* non-crystalline In-Zn oxide of metal composition In:Zn = 2:1, O atom (bonded to 3 In; to 3 In and 1 Zn without the defect; 2.77 Å from the defect) at an O vacancy holding one H (charge +1; as H on metal; the missing O was bonded to 3 In; nearest metals In at 2.0 Å, In at 2.3 Å, In at 2.4 Å, In at 3.1 Å and In at 3.2 Å): HSE06 on r2SCAN geometries (remark: such values missed their lab check; a learned potential made the glass; the structure isn't a minimum in HSE06) ¹⁷O quadrupole coupling C_Q (eQV_zz/h) 4.83 MHz
* amorphous In-Ga-Zn oxide (In:Ga:Zn = 3:1:1), O atom (bonded to 4 In at 2.07 to 2.28 Å), defect-free, quenched sample 8: LAK on r2SCAN geometries (remark: such values missed their lab check; a learned potential made the glass) ¹⁷O quadrupole coupling C_Q (eQV_zz/h) -2.58 MHz
* non-crystalline In-Ga oxide of metal composition In:Ga = 1:5, O atom (bonded to 2 In and 1 Ga at 1.80 to 2.18 Å), no defects, quench #8: LAK on r2SCAN geometries (remark: such values missed their lab check; a learned potential made the glass) ¹⁷O quadrupole coupling C_Q (eQV_zz/h) 3.56 MHz
* non-crystalline In–Ga–Zn oxide with [In]:[Ga]:[Zn] = 1:1:2, O atom (bonded to 1 In and 3 Zn; 3.91 Å from the defect) at interstitial H (charge -1; as a hydroxyl; nearest metals Zn at 2.4 Å, Zn at 2.5 Å, Zn at 2.6 Å, Zn at 2.7 Å and In at 2.8 Å): LAK on r2SCAN geometries (remark: such values missed their lab check; a learned potential made the glass; it may ionize in a larger cell; metals trap two of the electrons, and in HSE06 such forms are almost never as stable as charge +1) ¹⁷O quadrupole coupling C_Q (eQV_zz/h) 3.89 MHz
* non-crystalline In-Zn oxide of metal composition In:Zn = 1:2, O atom (bonded to 2 In and 2 Zn; 3.56 Å from the defect) at an O vacancy holding two H (charge 0; as two H on metals; the missing O was bonded to 1 In and 3 Zn; nearest metals Zn at 1.9 Å, Zn at 2.0 Å, In at 2.1 Å, Zn at 2.7 Å and Zn at 2.9 Å): HSE06 on r2SCAN geometries (remark: such values missed their lab check; a learned potential made the glass) ¹⁷O quadrupole coupling C_Q (eQV_zz/h) -2.41 MHz
* amorphous Ga-Zn oxide (Ga:Zn = 1:1), O atom (bonded to 2 Ga and 2 Zn; 2.67 Å from the defect) at interstitial H (charge -1; as H on metal; nearest metals Zn at 1.6 Å, Zn at 1.8 Å, Ga at 2.8 Å, Zn at 2.9 Å and Zn at 2.9 Å): HSE06 on r2SCAN geometries (remark: such values missed their lab check; a learned potential made the glass; usually not the lowest form at this charge) ¹⁷O quadrupole coupling C_Q (eQV_zz/h) 3.41 MHz
* non-crystalline In–Ga–Zn oxide with [In]:[Ga]:[Zn] = 1:4:1, O atom (bonded to 2 Ga and 1 Zn; 2.54 Å from the defect) at an O vacancy holding one H (charge -1; as H on metal; the missing O was bonded to 2 Ga and 1 Zn; nearest metals Ga at 1.3 Å, Ga at 1.7 Å, Zn at 2.1 Å, Ga at 3.0 Å and Ga at 3.5 Å): HSE06 on r2SCAN geometries (remark: such values missed their lab check; a learned potential made the glass; metals trap two of the electrons, and in HSE06 such forms are almost never as stable as charge +1; the sign means little, as η is near 1) ¹⁷O quadrupole coupling C_Q (eQV_zz/h) 5.50 MHz
* non-crystalline Ga-Zn oxide of metal composition Ga:Zn = 1:2, O atom (bonded to 1 Ga and 3 Zn at 1.84 to 2.14 Å), no defects, quench #7: LAK on r2SCAN geometries (remark: such values missed their lab check; a learned potential made the glass; the sign means little, as η is near 1) ¹⁷O quadrupole coupling C_Q (eQV_zz/h) 3.58 MHz
* non-crystalline In–Ga–Zn oxide with [In]:[Ga]:[Zn] = 2:3:1, O atom (bonded to 1 In and 2 Ga at 1.83 to 2.24 Å), no defects, quench #4: LAK on r2SCAN geometries (remark: such values missed their lab check; a learned potential made the glass) ¹⁷O quadrupole coupling C_Q (eQV_zz/h) 4.68 MHz
* non-crystalline In-Ga oxide of metal composition In:Ga = 2:1, O atom (bonded to 4 In; 2.83 Å from the defect) at an O vacancy (charge 0; the missing O was bonded to 2 In and 2 Ga; nearest metals Ga at 1.6 Å, Ga at 1.7 Å, In at 2.6 Å, In at 2.8 Å and Ga at 3.4 Å): HSE06 on r2SCAN geometries (remark: such values missed their lab check; a learned potential made the glass; includes a lasting rearrangement of the glass) ¹⁷O quadrupole coupling C_Q (eQV_zz/h) 3.56 MHz
* amorphous In-Ga oxide (In:Ga = 3:1), O atom (bonded to 4 In; 3.80 Å from the defect) at interstitial H (charge -1; as a hydroxyl; nearest metals In at 2.6 Å, In at 2.6 Å, In at 2.7 Å, In at 2.7 Å and In at 3.1 Å): r2SCAN meta-GGA (remark: such values missed their lab check; a learned potential made the glass; metals trap two of the electrons, and in HSE06 such forms are almost never as stable as charge +1; includes a lasting rearrangement of the glass) ¹⁷O quadrupole coupling C_Q (eQV_zz/h) -1.76 MHz, η (EFG) 0.08
* non-crystalline Ga2O3, O atom (bonded to 3 Ga at 1.86 to 1.95 Å), no defects, quench #8: r2SCAN with semicore states (remark: such values missed their lab check; a learned potential made the glass) ¹⁷O quadrupole coupling C_Q (eQV_zz/h) 6.21 MHz